Simulation summary

## CsCl-type RhAl, +2% biaxial strain in the (111) plane
r²SCAN results
DOS near E_F (about ±0.2 eV): 0.282 states/eV per atom
mean Fermi speed: 5.583 10⁵ m/s
strain energy: 12.96 meV per atom
average in-plane stress (tensile positive): 7.684 GPa

## Ta4NbW (C2/m), +1.6% biaxial strain in the (010) plane
MS0 results
DOS near E_F (about ±0.2 eV): 1.135 states/eV per atom
strain energy: 7.084 meV per atom
average in-plane stress (tensile positive): 4.193 GPa

## RhAl4 (No. 166)
AM05 results
DOS near E_F (about ±0.2 eV): 0.501 states/eV per atom

## Zr3V3N4 (No. 155)
r²SCAN results
DOS near E_F (about ±0.2 eV): 0.583 states/eV per atom

## MgZrSb (No. 129)
GGA-PBEsol results
DOS near E_F (about ±0.2 eV): 0.283 states/eV per atom
G_VRH: 40.16 GPa
Hill-averaged Young's modulus: 102.3 GPa
c11: 113.4 GPa
c12: 60.10 GPa
c13: 42.79 GPa

## V2ZnN (P63/mmc), on the lattice of Ti2ZnN
HSE results
DOS near E_F (about ±0.2 eV): 0.475 states/eV per atom

## IrPt4 (No. 87)
HSE results
DOS near E_F (about ±0.2 eV): 0.998 states/eV per atom
G_VRH: 66.74 GPa
Hill-averaged Young's modulus: 186.4 GPa
c11: 401.0 GPa
c12: 246.6 GPa
c13: 252.7 GPa

## TiRhAl2 (No. 99)
OFR2 results
DOS near E_F (about ±0.2 eV): 0.769 states/eV per atom
mean Fermi speed: 2.331 10⁵ m/s

## VAu (P4/nmm), at 16 GPa
GGA-PBEsol results
DOS near E_F (about ±0.2 eV): 1.146 states/eV per atom
mean Fermi speed: 2.399 10⁵ m/s
spin polarization near E_F: 9.32 %
largest local spin magnetic moment μ_spin: 0.268 Bohr magnetons

## La4CuIn3 (No. 25), -0.5% uniaxial strain along [010]
HISS+SOC results
DOS near E_F (about ±0.2 eV): 0.674 states/eV per atom

## Hf4CN3 (No. 38)
r²SCAN results
DOS near E_F (about ±0.2 eV): 0.672 states/eV per atom

## Ta2WMo3 (No. 38)
LAK results
DOS near E_F (about ±0.2 eV): 0.477 states/eV per atom

## GeCu3 (No. 194)
HSEsol results
DOS near E_F (about ±0.2 eV): 0.216 states/eV per atom

## Ga3AlAs2N2 (No. 35)
LAK results
DOS near E_F (about ±0.2 eV): 0.071 states/eV per atom

## SnZrS2Te2 (No. 8)
r2SCAN+D3(BJ) results
DOS near E_F (about ±0.2 eV): 0.180 states/eV per atom

## VNb2 (No. 139), on the lattice of VMo2
DFT-LDA results
DOS near E_F (about ±0.2 eV): 1.301 states/eV per atom
mean Fermi speed: 4.617 10⁵ m/s

## Heusler FeCo2Ge (No. 225), +1.6% uniaxial strain along [111], other dimensions held
r²SCAN results
DOS near E_F (about ±0.2 eV): 0.155 states/eV per atom
mean Fermi speed: 9.790 10⁵ m/s
spin polarization near E_F: 98.78 %
largest local spin magnetic moment μ_spin: 3.150 Bohr magnetons
strain energy: 3.403 meV per atom
uniaxial stress σ (positive in tension): 5.732 GPa

## WMoPtAl (No. 216)
r²SCAN results
DOS near E_F (about ±0.2 eV): 0.706 states/eV per atom
mean Fermi speed: 3.699 10⁵ m/s

## TaTi2Ru3 (No. 123)
GGA-PBEsol results
DOS near E_F (about ±0.2 eV): 0.614 states/eV per atom

## LaCoAl5 (No. 123), at 4.5 GPa
r2SCAN+rVV10 results
DOS near E_F (about ±0.2 eV): 0.248 states/eV per atom

## SrRh2B2N (No. 139), at 10 GPa
HSE results
DOS near E_F (about ±0.2 eV): 0.132 states/eV per atom

## V3B4 (No. 71), +2% uniaxial strain along [100]
HSE results
DOS near E_F (about ±0.2 eV): 0.296 states/eV per atom
strain energy: 6.553 meV per atom
uniaxial stress σ (positive in tension): 12.71 GPa

## NbRh (No. 10), at 3 GPa
r²SCAN results
DOS near E_F (about ±0.2 eV): 0.949 states/eV per atom

## WRh (No. 51), +2.4% biaxial strain in the (010) plane, other dimensions held
HSE results
DOS near E_F (about ±0.2 eV): 0.622 states/eV per atom
mean Fermi speed: 5.798 10⁵ m/s
strain energy: 39.01 meV per atom
average in-plane stress (tensile positive): 16.73 GPa